Within r2SCAN meta-GGA, one impact of a neutral 6.8 eV Xe atom on clean (111) surface of platinum (polar angle of incidence 45°, impact parameters of 1.40 Å and 1.12 Å with respect to two first-layer Pt atoms, surface temperature 0 K, evaluated when the force on the projectile peaks) (remark: not checked against measurements; one trajectory, not a mean) is found to have a potential energy change ΔE_pot from the resting slab and far-off projectile of 2.73 eV.

Within r2SCAN meta-GGA, one impact of a neutral 5 eV Cl atom on monolayer of MoS2 (incident along the normal, aimed at a point 0.1 Å from the highest Mo atom, on a line that passes 1.77 Å from S at the top and 1.80 Å from S at the top, slab at 0 K, at the moment of the greatest force on the projectile) (remark: not checked against measurements; one trajectory, not a mean) is found to have a potential energy change ΔE_pot from the resting slab and far-off projectile of 3.64 eV.

One impact of a neutral 25 eV Ar atom on Cl-passivated 2×1 Si(100) surface with each dimer atom capped by a single Cl (incident along the normal, on a line that passes 1.91 Å from Si 1.2 Å below the top and 0.14 Å from Si 2.5 Å below the top, slab at 0 K, at the moment of the greatest force on the projectile) was studied in RPBE on r²SCAN geometries (remark: not checked against measurements; one trajectory, not a mean), where its potential energy change ΔE_pot from the resting slab and far-off projectile equals 14.48 eV.

Within r²SCAN+rVV10 on r²SCAN geometries, one impact of a neutral 8 eV He atom on clean (100) surface of tungsten (incident along the normal, on a line that passes 1.45 Å from W at the top and 1.70 Å from W at the top, slab at 0 K, at the moment of the greatest force on the projectile) (remark: not checked against measurements; one trajectory, not a mean) is found to have a potential energy change ΔE_pot from the resting slab and far-off projectile of 6.21 eV.